Task: estimate the GGA-PBEsol result for Cu$_{2}$Pt (P$\bar{3}$m1).
Answer: compression modulus 207 GPa

Q: What does PET-OMat-S (machine-learned potential) give for LaAuSnS$_{3}$ (Cmcm) (remark: without LO-TO splitting)?
A: The highest phonon wavenumber at q = 0 (without LO–TO splitting) is 327 cm-1.

Q: What does r²SCAN give for Hf2CoSi2 (C2/m) (-1.5% biaxial strain in the (001) plane)?
A: The density of states N(E) averaged over approximately E$_{F}$ ± 0.2 eV is 0.578 states/eV per atom and the average in-plane stress (σ$_{xx}$ + σ$_{yy}$)/2 (tensile > 0) is -5.862 GPa.

Task: estimate the MACE-MPA-0 (machine-learned potential) result for Ta3Cr2Mo4 (P-3m1).
Answer: compression modulus 279 GPa

Q: What does r²SCAN give for WPd$_{7}$ (I4/mmm) (at a pressure of 6 GPa)?
A: The unit-cell parameter a is 3.897 angstrom, the c-axis lattice parameter is 15.35 angstrom, the calculated density is 13.23 g cm⁻³, the mean nearest-neighbour (NN) spacing is 2.703 angstrom, the d$_{min}$(Pd–first shell) is 2.685 angstrom and the distance from palladium to the furthest atom in its first coordination sphere is 2.807 angstrom.

Task: estimate the r²SCAN+D3(BJ) result for P4SO6 (P21/c) (remark: without LO-TO splitting).
Answer: highest phonon wavenumber at q = 0 (without LO–TO splitting) 975 cm-1

Task: estimate the r²SCAN result for KRbLa2O4 (P-6m2).
Answer: hole effective mass (harmonic mean over directions) 1.743 m₀, arithmetic mean of the Voigt and Reuss shear moduli 34.15 GPa, E$_{VRH}$ 88.30 GPa, single-crystal elastic constant C11 159.1 GPa and single-crystal elastic constant C12 58.84 GPa

Q: What does DFT-LDA give for ordered Cs$_{0.5}$K$_{0.5}$Te$_{0.5}$Se$_{0.5}$ (P3m1) (-1.2% [11$\bar{2}$0] uniaxial strain)?
A: The E(ε) − E(0) is 0.306 meV/atom and the applied uniaxial stress (σ > 0 for tension) is -0.184 GPa.

Q: What does r²SCAN give for ZrTaV$_{6}$ (Amm2)?
A: The mean atomic volume is 15.1 Å3/atom.

Q: What does r²SCAN give for Li$_{2}$CaGeSe$_{4}$ (I$\bar{4}$2m)?
A: The single-crystal elastic constant C33 is 46.80 GPa, the single-crystal elastic constant C44 is 20.99 GPa, the Hill-averaged Poisson ratio is 0.295, the longitudinal sound velocity v$_{l}$ (polycrystalline) is 3.944 km/s, the v$_{t}$ (polycrystal) is 2.126 km/s and the θ$_{D}$ from the mean sound velocity is 247.9 K.

Q: What does SevenNet-0 (machine-learned potential) give for Mg$_{2}$YWO$_{6}$ (R3)?
A: The lowest zone-center optical phonon frequency (negative if imaginary) is -334.7 cm-1.

Q: What does r²SCAN give for HfWO$_{5}$ (C2/m) (Cm site ordering, fraction of unlike pairs = 86%) (remark: doubtful)?
A: The conduction-band effective mass is 0.52 m₀.

Task: estimate the HSE result for A15 V$_{3}$Pd (+1.5% strain along the [111] axis, no transverse cell relaxation).
Answer: computed E$_{gap}$ 0.00 eV
Experiment gives unstrained V3Pd (A15, Pm-3n) a band gap of 0 eV (a metal, no gap).

Task: estimate the r²SCAN result for BaCaMnCoO$_{5}$ (I4/mmm) (+2% strain along the [001] axis, no transverse cell relaxation).
Answer: mean nearest-neighbour (NN) spacing 2.080 angstrom, d$_{min}$(O–first shell) 1.918 angstrom and distance from oxygen to the furthest atom in its first coordination sphere 2.009 angstrom

Task: estimate the DSH result for C$_{2}$HgN$_{2}$ (I$\bar{4}$2d) (under +3% shear between [110] and [001]).
Answer: computed smallest valence-to-conduction band gap at the same k-point 8.720 eV

Task: estimate the HSE result for Al$_{6}$Si$_{5}$ (R$\bar{3}$c) (+2% strain along the [0001] axis, no transverse cell relaxation).
Answer: computed smallest valence-to-conduction band gap at the same k-point 1.221 eV, hole effective mass (harmonic mean over directions) 0.348 m₀, E(ε) − E(0) 4.203 meV/atom and applied uniaxial stress (σ > 0 for tension) 3.515 GPa

Task: estimate the GGA-PBEsol result for gadolinium titanate (Gd$_{2}$Ti$_{2}$O$_{7}$) (C2/m) (remark: doubtful).
Answer: conduction-band effective mass 6.43 m₀

Task: estimate the r²SCAN result for CaFeNiSi$_{2}$ (I$\bar{4}$m2) (-3% equibiaxial strain in (001)).
Answer: unit-cell parameter a 3.768 angstrom, c-axis lattice parameter 10.18 angstrom, calculated density 4.844 g cm⁻³, mean nearest-neighbour (NN) spacing 2.389 angstrom, d$_{min}$(Si–first shell) 2.242 angstrom and distance from silicon to the furthest atom in its first coordination sphere 2.660 angstrom

Task: estimate the GGA-PBEsol result for PbSnCdSe3 (Imm2).
Answer: formation energy per atom -0.47 eV atom⁻¹

Q: What does WC give for ordered Sc$_{0.5}$In$_{0.5}$N (P3m1) (-3.6% [0001] uniaxial strain)?
A: The hole effective mass (harmonic mean over directions) is 0.457 m₀.

Q: What does HSE give for RaMn2Bi2 (I4/mmm) (remark: not the ground state)?
A: The net magnetic moment μ is 1.93 Bohr magnetons per atom.

Task: estimate the PBEsol+DMFT result for K$_{3}$RhClF$_{5}$ (Cm).
Answer: maximum long-time d-shell magnetic moment in the paramagnetic phase 0.000 μB and largest instantaneous d-electron local moment 0.864 μB

Q: What does GGA-PBEsol give for ordered Pt$_{2}$CuSe$_{1.5}$S$_{1.5}$ (P3m1) (in the Pt$_{4}$Ag$_{2}$Se$_{3}$S$_{3}$ lattice)?
A: The computed E$_{gap}$ is 0.00 eV.

Q: What does MS2 give for Mg3ZnSeTe3 (P3m1)?
A: The conduction-band effective mass is 0.17 m₀.

Q: What does r²SCAN give for paramontroseite VO2 (Pnma) (-2.4% biaxial strain in the (010) plane)?
A: The distance from oxygen to the furthest atom in its first coordination sphere is 2.070 angstrom and the relative change in the (010) interplanar spacing is 0.564 %.

Task: estimate the GGA-PBEsol result for Fe$_{9}$Al$_{2}$Ga (C2/m) (Immm configuration).
Answer: unit-cell parameter a 6.934 angstrom, cell parameter along the b axis 12.02 angstrom, c-axis lattice parameter 4.006 angstrom, calculated density 7.633 g cm⁻³ and mean nearest-neighbour (NN) spacing 2.447 angstrom

Q: What does PET-OMat-S (machine-learned potential) give for La3FeAl2O9 (Cmmm)?
A: The lowest zone-center optical phonon frequency (negative if imaginary) is 73.94 cm-1.

Task: estimate the r²SCAN result for Pd2Pt2Al (I4/mmm) (+1% uniaxial strain along [100]).
Answer: density of states N(E) averaged over approximately E$_{F}$ ± 0.2 eV 0.921 states/eV per atom, E(ε) − E(0) 0.638 meV/atom and applied uniaxial stress (σ > 0 for tension) 1.246 GPa

Task: estimate the r²SCAN result for SrPdNiGa$_{5}$ (Imm2).
Answer: density of states N(E) averaged over approximately E$_{F}$ ± 0.2 eV 0.270 states/eV per atom

Q: What does WC give for Ni2GeO4 (Fd-3m)?
A: The mean atomic volume is 9.9 Å3/atom.

Q: What does RPA@r²SCAN give for H$_{2}$Cd$_{2}$O$_{3}$ (P$\bar{3}$m1) (remark: doubtful: it includes the strain energy of another functional's geometry)?
A: The formation energy per atom is -1.14 eV atom⁻¹.

Task: estimate the GGA-PBEsol result for UCu2Si2 (I4/mmm).
Answer: reflectance at 589 nm 50.14 %, refractive index at a wavelength of 589 nm 3.836, optical constant k at λ = 589 nm 2.718, refractive index at a wavelength of 193 nm 1.918 and optical constant k at λ = 193 nm 2.600